compound  system  method  remark  smallest W-Ru spacing around the W solute [angstrom]  smallest W-Al spacing around the W solute [angstrom]  smallest W-Ta spacing around the W solute [angstrom]  QTAIM charge of the W solute [e]  Voronoi polyhedral volume of the W solute atom [Å3]
W substituting for Ru at the coincidence interface of RuAl(110) with Ta-terminated WC-type TaN(0001)  most stable site, one solute atom per 1.51 nm², matched at 6:10 surface cells, rotated by 24.7°, TaN strained by 1.6% and -0.5%  r2SCAN  an idealized interface, with no sites tried inside the TaN  2.66  2.66  2.68  -0.81  15.3